First-principles data

scheelite ScVO₄
functional: r²SCAN
field gradient Vzz (Sc): -0.60 ×10²¹ V/m²
field gradient's asymmetry (Sc): 0.00
quadrupole coupling size (Sc): 3.19 MHz
highest NQR line (Sc): 0.685 MHz
field gradient Vzz (V): 6.66 ×10²¹ V/m²
field gradient's asymmetry (V): 0.00